Q: What does r2SCAN+rVV10 give for a freestanding sheet of orthorhombic Cr₂Se₂ClI (Pmm2) (2 layers thick)?
A: The mean distance to the nearest neighbour is 2.506 Å, the height between the outermost atoms is 13.71 Å and the mean spacing of the layers is 8.010 Å.

Task: estimate the GGA-PBEsol result for the (0001) surface of trigonal Ru₂Co (P-3m1) (slab thickness = 18.9 Å).
Answer: mean distance to the nearest neighbour 2.529 Å, distance between the film's outermost nuclei 16.56 Å and shortest distance between two atoms 2.485 Å

Task: estimate the r²SCAN result for the (010) surface of monoclinic HfGeN₂O (Cc) (slab thickness = 6.2 Å).
Answer: mean distance to the nearest neighbour 1.830 Å, distance between the film's outermost nuclei 6.144 Å and shortest distance between two atoms 1.721 Å

Task: estimate the GGA-PBEsol result for the (100) surface of tetragonal TaMnPt₂ (I4/mmm) (slab thickness = 3.9 Å).
Answer: mean distance to the nearest neighbour 2.667 Å, distance between the film's outermost nuclei 2.445 Å and shortest distance between two atoms 2.641 Å

Task: estimate the r²SCAN result for the (101) surface of Sr2YCu3O6 (P4/mmm) (10.7 Å film).
Answer: mean distance to the nearest neighbour 2.006 Å, distance between the film's outermost nuclei 9.670 Å and shortest distance between two atoms 1.765 Å

Q: What does GGA-PBEsol give for the (110) surface of tetragonal FeCoPdNi (P4mm) (slab thickness = 3.6 Å)?
A: The mean distance to the nearest neighbour is 2.369 Å, the distance between the film's outermost nuclei is 1.953 Å and the shortest distance between two atoms is 2.289 Å.

Q: What does r2SCAN+D3(BJ) give for a sheet of InSbTe3 (Pnma) (1 layer)?
A: The mean distance to the nearest neighbour is 2.772 Å, the height between the outermost atoms is 5.735 Å, the lattice constant a is 4.403 Å and the lattice constant b is 10.80 Å.

Task: estimate the r2SCAN+D3(BJ) result for a freestanding sheet of monoclinic Zr₂SeTe₃ (Pm) (1L).
Answer: mean distance to the nearest neighbour 2.795 Å, height between the outermost atoms 3.613 Å, lattice constant a 3.941 Å and lattice constant b 6.828 Å

Task: estimate the HSE06+D3 result for a sheet of BiSBr (P21/m) (5 layers).
Answer: mean distance to the nearest neighbour 2.745 Å, height between the outermost atoms 28.04 Å and mean spacing of the layers 6.163 Å

Task: estimate the r²SCAN result for the (11-20) surface of trigonal TaNbC (P3m1) (slab thickness = 6.2 Å).
Answer: mean distance to the nearest neighbour 2.110 Å, distance between the film's outermost nuclei 4.584 Å and shortest distance between two atoms 2.076 Å

Q: What does r²SCAN give for the (010) surface of orthorhombic In₅PAsSb₃ (Imm2) (slab thickness = 8.9 Å)?
A: The mean distance to the nearest neighbour is 2.687 Å, the distance between the film's outermost nuclei is 7.893 Å and the shortest distance between two atoms is 2.529 Å.

Q: What does r²SCAN give for the (11-20) surface of rhombohedral InAu₂Sb (R-3m) (slab thickness = 4.2 Å)?
A: The mean distance to the nearest neighbour is 2.750 Å, the distance between the film's outermost nuclei is 3.854 Å and the shortest distance between two atoms is 2.722 Å.